Computed values

DFT (PBEsol) gives orthorhombic Cs$_{4}$Au$_{2}$PAs (Amm2) (remark: without LO-TO splitting) an ω$_{max}$(Γ) of 296 1/cm.